Formula & Space group & Case & Method & Density of states within about 0.4 eV of the Fermi level [states/eV per atom] \\
\hline
Zr2ZnSi & C2 & Hf substituting for Zr (next to 3 Si and 4 Zn), 1 in 14 & HSE06 & 0.468 \\